C at an interstitial site in m-hafnium(IV) oxide (charge +1, spin 1/2, about C1 symmetry, nucleus: Hf with 7 O at 2.03 to 2.22 Å, 3.0 Å from the atom with the most spin) was studied in DD-PBE0 on HSE06 geometries (remark: the isotropic part lacks core polarization), where its isotropic ¹⁷⁷Hf hyperfine coupling a equals 34.2 MHz and its axial ¹⁷⁷Hf hyperfine coupling b (A∥ = a + 2b) equals 2.11 MHz.
A substitutional La impurity at the Hf site in HfZrO4 (hafnium zirconate) (space group No. 7) (polar orthorhombic phase, Hf and Zr in alternate (001) planes, charge 0, spin 1/2, about C1 symmetry, nucleus: Hf with 7 O at 2.02 to 2.23 Å, 2.2 Å from the atom with the most spin) was studied in DD-PBE0 on HSE06 geometries (remark: a lower, rearranged state exists; the defect's images may have set the spin's place; the isotropic part lacks core polarization), where its isotropic ¹⁷⁷Hf hyperfine coupling a equals -21.9 MHz and its axial ¹⁷⁷Hf hyperfine coupling b (A∥ = a + 2b) equals -0.73 MHz.
Within PBEsol on HSE06 geometries, interstitial Hf in diamond cubic Si (space group Fd-3m) (charge 0, spin 1, about C3v symmetry, nucleus: Hf with 10 Si at 2.47 to 2.82 Å, part of the defect and with the most spin) (remark: hardly checked against measurements for such a metal; the ground state is unsure; sensitive to the k-mesh; rough, as it's sensitive to the k-mesh; the orbital term is left out, and may be large; the isotropic part lacks core polarization) is found to have an isotropic ¹⁷⁷Hf hyperfine coupling a of -1.95 MHz and an axial ¹⁷⁷Hf hyperfine coupling b (A∥ = a + 2b) of -1.54 MHz.
Within r2SCAN on HSE06 geometries, H at an interstitial site in zircon-type hafnium(IV) silicate (charge 0, spin 1/2, about C2 symmetry, nucleus: Hf with 8 O at 2.11 to 2.26 Å, 3.23 Å from the atom with the most spin, mean of 2 alike) (remark: this charge is never the stable one; the isotropic part lacks core polarization) is found to have an isotropic ¹⁷⁷Hf hyperfine coupling a of -3.40 MHz and an axial ¹⁷⁷Hf hyperfine coupling b (A∥ = a + 2b) of 0.21 MHz.